DFT results

Formula	Case	Method	Remark	H − H(separated reactants) at 298 K [kJ/mol]
reactant complex of the gas-phase protolysis Cu(iPr-amd) + HN(CH3)2 → Cu(N(CH3)2) + HiPr-amd	singlet; HiPr-amd: N,N'-diisopropylacetamidine, iPr-amd: N,N'-diisopropylacetamidinate	ωB97M-V//ωB97X-D3(BJ)	not checked against measurements	-126.9
reactant complex of the gas-phase ligand exchange Hf(N(CH3)2)4 + Al(CH3)2Cl → Hf(N(CH3)2)3Cl + Al(N(CH3)2)(CH3)2	singlet	r2SCAN-D4//ωB97X-D3(BJ)	not checked against measurements	-127.7
pre-reaction complex of the gas-phase ligand exchange HfH₂Cl₂ + AlH₃ → HfH₃Cl + AlH₂Cl	singlet	r2SCAN-D4//ωB97X-D3(BJ)	not checked against measurements	-179.3
pre-reaction complex of the gas-phase ligand exchange RhCl₃ + BBr₃ → RhBrCl₂ + BBr₂Cl	singlet	r2SCAN-D4//ωB97X-D3(BJ)	not checked against measurements; a ground state's spin is unsure	-65.8
the reactant complex of the gas-phase protolysis Rh(CH3O)Cl2 + CH3OH → Rh(CH3O)2Cl + HCl	singlet	ωB97M-V//ωB97X-D3(BJ)	not checked against measurements	-91.0
product complex of the gas-phase ligand exchange Rh(C2H4)2(acac) + Si2H6 → RhH(C2H4)2 + CH3C(O)CHC(CH3)OSiH2SiH3	singlet; acac: acetylacetonate	PW6B95-D3(BJ)//ωB97X-D3(BJ)	not checked against measurements	-83.8
product complex of the gas-phase silylation MoCp2Cl2 + SiH4 → Mo(SiH3)CpCl2 + CpH	singlet	PBE0-D3(BJ)//ωB97X-D3(BJ)	not checked against measurements	28.3
reactant complex of the gas-phase protolysis VOCl₃ + HN(CH₃)₂ → VO(N(CH₃)₂)Cl₂ + HCl	singlet	PW6B95-D3(BJ)//ωB97X-D3(BJ)	not checked against measurements	-76.5
reactant-side complex (gas-phase protolysis, RhF₆ + H₂O₂ → Rh(OOH)F₅ + HF)	quartet	ωB97M-V//ωB97X-D3(BJ)	not checked against measurements	-250.2
reactant complex of the gas-phase ligand exchange NiH(tmeda)Cl + BH3 → NiH2(tmeda) + BH2Cl	triplet; tmeda: tetramethylethylenediamine	PBE0-D3(BJ)//ωB97X-D3(BJ) (ωB97X-V for some structures)	not checked against measurements; a ground state's spin is unsure	-198.2
product complex of the gas-phase protolysis TaCp(CO)4 + HI → TaI(CO)4 + CpH	singlet	ωB97M-V//ωB97X-D3(BJ)	not checked against measurements	-14.8
reactant complex of the gas-phase ligand exchange MgCp2 + AlCl3 → MgCpCl + AlCpCl2	singlet	r2SCAN-D4//ωB97X-D3(BJ)	not checked against measurements	-82.6
entrance-channel complex of the gas-phase ScBr₃ + GeH₃ → ScBr₂ + GeH₃Br abstraction	doublet	ωB97M-V//ωB97X-D3(BJ)	not checked against measurements	-46.2
intermediate species in the vapor-phase ligand exchange of ZrF₄ with TiCl₄ producing ZrClF₃ and TiCl₃F	singlet, with both the old and the new bonds	r2SCAN-D4//ωB97X-D3(BJ)	not checked against measurements	-28.8
product complex of the gas-phase protolysis Al(CH3CH(CH3)O)(CH3)2 + CH3CH2OH → Al(CH3CH2O)(CH3)2 + CH3CH(CH3)OH	singlet	PBE0-D3(BJ)//ωB97X-D3(BJ)	not checked against measurements	-87.0
reactant complex of the gas-phase ligand exchange MoO2(acac)2 + SiH2Cl2 → MoO2(acac)Cl + SiH2ClOC(CH3)(CHC(CH3)(O))	singlet; acac: acetylacetonate	r2SCAN-D4//ωB97X-D3(BJ)	not checked against measurements	-26.2
an intermediate of the gas-phase protolysis W(NH2)3Cl2 + NH3 → W(NH2)4Cl + HCl	doublet, whose only reacting bonds are the old H-N and the new W-N, off the path	PW6B95-D3(BJ)//ωB97X-D3(BJ)	not checked against measurements; strong spin-orbit coupling is left out	8.6
reactant-side complex (gas-phase protolysis, Ti(CH₃)Cl₃ + CH₃OH → Ti(CH₃O)(CH₃)Cl₂ + HCl)	singlet	ωB97M-V//ωB97X-D3(BJ)	not checked against measurements	-45.5
product complex for the gas-phase protonolysis reaction RhCl₂I + HI → RhClI₂ + HCl	triplet	ωB97M-V//ωB97X-D3(BJ)	not checked against measurements	-80.1
the reactant complex of the gas-phase insertion MoBr4 + SiF2 → Mo(SiBrF2)Br3	triplet	ωB97M-V//ωB97X-D3(BJ)	not checked against measurements	-23.2
pre-reaction complex of the gas-phase ligand exchange Ni(CH₃)Cl + Al(CH₃)₃ → Ni(CH₃)₂ + Al(CH₃)₂Cl	triplet	ωB97M-V//ωB97X-D3(BJ)	not checked against measurements	-116.5
encounter complex of YCl₃ and CH₃CH(CH₃)OH in the gas-phase protolysis yielding Y(CH₃CH(CH₃)O)Cl₂ and HCl	singlet	PW6B95-D3(BJ)//ωB97X-D3(BJ)	not checked against measurements	-143.4
reactant complex of the gas-phase reaction Mo(N(CH3)2)4 + C6H5OH → Mo(OC6H5)(N(CH3)2)3 + HN(CH3)2	singlet; second reactant: a molecular model of a phenolic hydroxyl; surface modeled: an oxidised carbon mask, or a resist	ωB97M-V//ωB97X-D3(BJ)	not checked against measurements	-33.0
product complex of the gas-phase abstraction Mo((CH3)3CN)2Cl2 + SiH3 → Mo((CH3)3CN)2Cl + SiH3Cl	doublet	PBE0-D3(BJ)//ωB97X-D3(BJ)	not checked against measurements	-70.7